First-principles data

[HSE06] CdAc2O4 (I4/mmm): computed lowest direct bandgap = 4.151 eV
[EAM (force field)] CoPt4Cu3 intermetallic (#156): atomic volume = 13.0 Å3/atom